Calculated properties

According to r2SCAN+rVV10, a single Mo adatom on Mo(110) with Ta in a quarter of its top layer (remark: the added element's arrangement is assumed) has a nearest-neighbour distance to Mo at the saddle point for the most facile hop of 2.29 Å, an adatom z coordinate at the saddle point of the easiest hop, with the clean surface's topmost atom at z = 0 of 1.83 Å, a Bader charge at the saddle point of the lowest-barrier hop of -0.15 e and an abs(m_s) of the adatom from Hirshfeld partitioning, saddle point of the lowest-barrier hop of 0.00 μB.